Computed values

HSE06-D3(BJ)//r²SCAN+rVV10 gives the reaction Ga* + 3 F* + H2O(g) → Ga vacancy + GaF2(OH)(g) + HF(g) at a top Ga atom (originally bonded to 5 F) on GaF3(01-12) (5-fold-coordinated site) (2.01 nm² cell) (remark: r2SCAN+rVV10 missed its lab check on which materials etch) an overall reaction energy per removed atom of 4.38 eV.
r²SCAN+rVV10 predicts that the reaction La* + 3 Cl* + 3 Htfac(g) → La vacancy + La(tfac)3(g) + 3 HCl(g) (tfac = trifluoroacetylacetonate) at a top La atom (originally bonded to 8 Cl) on (10-10) facet of LaCl3 (1.96 nm² cell) (remark: this method missed its lab check on which materials etch) has an overall reaction energy per removed atom of 3.92 eV.
r²SCAN+rVV10 gives the reaction Hf* + 4 F* + 3 SiBr4(g) → Hf vacancy + HfFBr3(g) + 3 SiFBr3(g) at a top Hf atom (originally bonded to 6 F; already out on the surface, 6.3 Å from its lattice site) on surface-fluorinated monoclinic HfO2(-111) (F coverage: 18.3 atoms/nm²) (in a rebuilt form of the surface, 1.31 nm² cell) (remark: this method missed its lab check on which materials etch; the surface has many rebuilt forms, and lower ones may exist; the surface is metastable, as it has a lower form) an overall reaction energy per removed atom of 1.51 eV.
rev-vdW-DF2//r²SCAN+rVV10 gives the reaction Cu* + Cl* + CF3COOH(g) → Cu vacancy + Cu(CF3COO)(g) + HCl(g) at a top Cu atom (originally bonded to 3 Cl) on (110) facet of CuCl (1.60 nm² cell) (remark: r2SCAN+rVV10 missed its lab check on which materials etch; the whole slab distorted, so it may not be the real surface) an overall reaction energy per removed atom of 3.19 eV.
r²SCAN+rVV10 gives the reaction Zr* + 4 F* + 2 Hacnac(g) → ZrF2(acnac)2(g) + 2 HF(g) (acnac = 4-iminopent-2-en-2-olate) at the added Zr atom (originally bonded to 6 F) on β-ZrF4(100) with one ZrF4 adunit (1.54 nm² cell) (remark: this method missed its lab check on which materials etch) an overall reaction energy per removed atom of 1.96 eV.
RPBE//r²SCAN+rVV10 gives the reaction Al* + 3 F* + 2 CF3COOH(g) → Al vacancy + AlF(CF3COO)2(g) + 2 HF(g) at a top Al atom (originally bonded to 6 F) on 6-fold site of α-AlF3(01-12) (1.92 nm² cell) (remark: r2SCAN+rVV10 missed its lab check on which materials etch) an overall reaction energy per removed atom of 3.54 eV.
HSE06-D3(BJ)//r²SCAN+rVV10 predicts that the etch reaction CaF2(s) + 2 HNMe2(g) → Ca(NMe2)2(g) + 2 HF(g) of CaF2(s) (Fm-3m) (remark: only r2SCAN+rVV10 has a lab check's verdict) has an overall reaction energy per removed atom of 7.81 eV.
ωB97M-V//r²SCAN+rVV10 gives the reaction Zr* + 4 F* + 4 Si(CH3)3(OCH3)(g) → Zr vacancy + Zr(OCH3)4(g) + 4 SiF(CH3)3(g) at a top Zr atom (originally bonded to 6 F) on β-ZrF4(-111) (1.80 nm² cell) (remark: r2SCAN+rVV10 missed its lab check on which materials etch) an overall reaction energy per removed atom of 2.52 eV.
rev-vdW-DF2//r²SCAN+rVV10 gives the reaction Pd* + 2 Cl* + HNMe2(g) → Pd vacancy + PdCl(NMe2)(g) + HCl(g) at a top Pd atom (originally bonded to 4 Cl) on α-PdCl2 (110) surface (1.55 nm² cell) (remark: r2SCAN+rVV10 missed its lab check on which materials etch; another spin state is close in energy) an overall reaction energy per removed atom of 4.75 eV.